Computed values

## aqueous cleavage of the Ge-O bond of GeH2(GeH3)-OH (a cluster model of germanium) by HF2⁻, associative attack at 1 molar etchant, with 3 more water molecules included explicitly
ωB97M-V/SMD//B3LYP-D4 results
remark: this method missed its lab check; no saddle was found, so a constrained structure stands in for it
electronic energy of the first transition state (Ge–F bond formation with hydrogen transfer) with respect to the isolated reactants: 2.4 kJ mol⁻¹
ΔE<sub>elec</sub> of the Ge–O bond-breaking transition state TS2 vs. separated reactants: -28.4 kJ mol⁻¹